Simulation summary

MoTe<sub>2</sub> (0001) (P6<sub>3</sub>/mmc)/As<sub>2</sub>Te<sub>3</sub> (001) (C2/m) stack | r2SCAN+rVV10 | work of separation: 0.280 J/m2 | minimum distance across the interface d<sub>min</sub>: 3.41 Å | potential step due to the interface dipole: -0.119 eV
C-terminated antiperovskite-structured Ti<sub>3</sub>AlC (111) covered by TiAl (101) | r2SCAN+rVV10 | work of separation: 4.55 J/m2 | metal–substrate work of adhesion W<sub>a</sub> (not exceeding 2σ_metal): 4.09 J/m2 | contact angle: 0 ° | interfacial spacing d: 1.21 Å
ZnS (110) (F-43m)/Sn<sub>2</sub>S<sub>3</sub> (101) (Pnma) stack | r2SCAN+rVV10 | work of separation: 0.222 J/m2 | minimum distance across the interface d<sub>min</sub>: 2.83 Å | potential step due to the interface dipole: 0.644 eV
ZrRu (100) (Pm-3m)/Cu<sub>3</sub>PSe<sub>4</sub> (110) (Pmn2<sub>1</sub>) stack | r2SCAN+rVV10 (remark: this method failed a lab check: work of separation) | work of separation: 3.13 J/m2
BeS (111)A (F-43m)/Y<sub>2</sub>SiO<sub>5</sub> (10-1) (C2/c) stack, coincidence cell 2 | r2SCAN+rVV10 | work of separation: 1.38 J/m2 | minimum distance across the interface d<sub>min</sub>: 1.60 Å | potential step due to the interface dipole: 0.163 eV
K<sub>2</sub>PdCl<sub>6</sub> (110) (Fm-3m)/GaAs (110) (F-43m) stack | r2SCAN+rVV10 | work of separation: 0.620 J/m2 | minimum distance across the interface d<sub>min</sub>: 2.23 Å | potential step due to the interface dipole: 1.14 eV
TlBiS<sub>2</sub> (10-11) (R-3m)/Si (100) (Fd-3m) stack, coincidence cell 3 | r2SCAN+rVV10 | work of separation: 1.28 J/m2 | minimum distance across the interface d<sub>min</sub>: 2.15 Å | potential step due to the interface dipole: -0.848 eV
F-43m BN(110) on I-42d CdSnAs2(110) | r2SCAN+rVV10 | work of separation: 0.348 J/m2 | minimum distance across the interface d<sub>min</sub>: 2.29 Å | potential step due to the interface dipole: 0.566 eV
Ta<sub>2</sub>Se<sub>3</sub> (10-1) (P2<sub>1</sub>/m)/ScF<sub>3</sub> (110) (Pm-3m) stack | r2SCAN+rVV10 (remark: this method failed a lab check: work of separation) | work of separation: 0.422 J/m2
Sn (110) (I4<sub>1</sub>/amd)/TaNi<sub>3</sub> (100) (Pmmn) stack, coincidence cell 3 | r2SCAN+rVV10 | work of separation: 2.63 J/m2 | minimum distance across the interface d<sub>min</sub>: 2.48 Å | work function of Sn minus that of TaNi<sub>3</sub>: -0.466 eV
PdTe (10-10) (P6<sub>3</sub>/mmc)/GeSe (100) (Pnma) stack | r2SCAN+rVV10 (remark: this method failed a lab check: work of separation) | work of separation: 0.371 J/m2
ThP (100) (Fm-3m)/W (110) (Im-3m) stack | r2SCAN+rVV10 | work of separation: 2.95 J/m2 | minimum distance across the interface d<sub>min</sub>: 2.52 Å | work function of ThP minus that of W: -2.11 eV
SrS (100) (Fm-3m)/CdZnTe<sub>2</sub> (100) (P-4m2) [zincblende (110)] stack | r2SCAN+rVV10 | work of separation: 0.463 J/m2 | minimum distance across the interface d<sub>min</sub>: 2.59 Å | potential step due to the interface dipole: -1.24 eV
CoAl (100) (Pm-3m)/Ni<sub>3</sub>P (110) (I-4) stack | r2SCAN+rVV10 | work of separation: 4.08 J/m2 | minimum distance across the interface d<sub>min</sub>: 2.13 Å | work function of CoAl minus that of Ni<sub>3</sub>P: -0.649 eV
Ir<sub>2</sub>Si (010) (Pnma)/Sr<sub>2</sub>GeSe<sub>4</sub> (010) (Ama2) stack, coincidence cell 2 | r2SCAN+rVV10 (remark: this method failed a lab check: work of separation) | work of separation: 1.00 J/m2
TiB<sub>2</sub> (10-12) (P6/mmm)/AgGaTe<sub>2</sub> (110) (I-42d) stack | r2SCAN+rVV10 (remark: this method failed a lab check: work of separation) | work of separation: 2.15 J/m2